Simulation summary

Q: What does LDA give for Mo substituting for Ta (MoTa) in orthorhombic Si1 Ta1 W1 in Pnma (1 in 8)?
A: The density of states within about 0.4 eV of the Fermi energy is 0.610 states/eV per atom.

Q: What does GGA-PBEsol give for a neutral Sn vacancy (site 1 of 2) in SnGe2Si2 in Imm2 (30-atom cell)?
A: The density of states within about 0.4 eV of the Fermi energy is 0.208 states/eV per atom.